Simulation summary

With r2SCAN+U, we obtain for F5 Fe1 Zn1 (space group P2<sub>1</sub>/c) an electron occupation of the 3d subshell per zinc atom of 9.9, a DOS-weighted average of E − E<sub>VBM</sub> over occupied Zn 3d states of -3.15 eV, an electron occupation of the 3d subshell per iron atom of 5.5, a DOS-weighted average of E − E<sub>VBM</sub> over occupied Fe 3d states of -5.48 eV, an electron occupation of the 2p subshell per fluorine atom of 5.7 and a DOS-weighted average of E − E<sub>VBM</sub> over occupied F 2p states of -2.71 eV.

With r2SCAN+rVV10, we obtain for Ag1 As1 Br6 K2 (space group R-3) an electron occupation of the 3p subshell per potassium atom of 6.0, a DOS-weighted average of E − E<sub>VBM</sub> over occupied K 3p states of -13.26 eV, an electron occupation of the 4d subshell per silver atom of 9.9, a DOS-weighted average of E − E<sub>VBM</sub> over occupied Ag 4d states of -3.01 eV, an electron occupation of the 4s subshell per arsenic atom of 2.0 and a DOS-weighted average of E − E<sub>VBM</sub> over occupied As 4s states of -10.18 eV.

Calculations on Sc3Au9Zn2 (space group Immm) with DFT (r2SCAN) yield an electron occupation of the 3d subshell per scandium atom of 1.9, a mean energy of the filled scandium 3d states measured from the Fermi level of -2.72 eV, an electron occupation of the 5d subshell per gold atom of 9.7, a mean energy of the filled gold 5d states measured from the Fermi level of -4.90 eV, an electron occupation of the 3d subshell per zinc atom of 10 and a mean energy of the filled zinc 3d states measured from the Fermi level of -7.63 eV.

With DFT (r2SCAN), we obtain for SrRh2InSn (space group P4/nmm) an electron occupation of the 4d subshell per rhodium atom of 8.6, a mean energy of the filled rhodium 4d states measured from the Fermi level of -2.24 eV, an electron occupation of the 5s subshell per indium atom of 1.2, a mean energy of the filled indium 5s states measured from the Fermi level of -5.87 eV, an electron occupation of the 5p subshell per indium atom of 2.1 and a mean energy of the filled indium 5p states measured from the Fermi level of -2.99 eV.